1. bare (0001) surface of α-Al2O3, ordered monolayer of the alcohol C10H5F17O (R-OH → RO* + H*, R = 1H,1H,2H,2H-perfluorodecyl, H* on a surface anion), grafting density 3.41 molecules/nm², 2 per simulation cell: r2SCAN+rVV10 on rev-vdW-DF2 geometries (remark: not checked against measurements) grafting energy per molecule from the vapour onto the ungrafted surface (favourable when negative) -2.78 eV
2. bare (111)-oriented copper surface, ordered monolayer of the phosphonic acid C8H19O3P (R-PO(OH)2 → RPO3H* + ½ H2, R = octyl), grafting density 3.64 molecules/nm², 1 per simulation cell: rev-vdW-DF2 (remark: not checked against measurements) grafting energy per molecule from the vapour onto the ungrafted surface (favourable when negative) -1.89 eV, SAM formation energy per area vs the unfunctionalized surface and gas-phase precursor (favorable when negative) -6.9 eV/nm², work function Φ of the uncoated substrate 5.07 eV
3. HfO2(001) (monoclinic, clean surface), ordered monolayer of the alcohol C4H10O (R-OH → RO* + H*, R = butyl, H* on a surface anion), grafting density 3.79 molecules/nm², 1 per simulation cell: r2SCAN+rVV10 on rev-vdW-DF2 geometries (remark: not checked against measurements) grafting energy per molecule from the vapour onto the ungrafted surface (favourable when negative) -2.66 eV
4. bare (110)-oriented tungsten surface, ordered monolayer of the alkyne C12H5F17 (R-C≡CH → RCC* + ½ H2, R = 1H,1H,2H,2H-perfluorodecyl), grafting density 3.54 molecules/nm², 1 per simulation cell: rev-vdW-DF2 (remark: not checked against measurements) grafting energy per molecule from the vapour onto the ungrafted surface (favourable when negative) -4.58 eV, SAM formation energy per area vs the unfunctionalized surface and gas-phase precursor (favorable when negative) -16.2 eV/nm², work function Φ of the uncoated substrate 5.07 eV
5. bare (0001)-oriented ruthenium surface, ordered monolayer of the thiol C12H10S (R-SH → RS* + ½ H2, R = biphenyl-4-yl), grafting density 3.97 molecules/nm², 2 per simulation cell: BEEF-vdW on rev-vdW-DF2 geometries (remark: not checked against measurements) grafting energy per molecule from the vapour onto the ungrafted surface (favourable when negative) -2.29 eV, work function Φ of the uncoated substrate 5.24 eV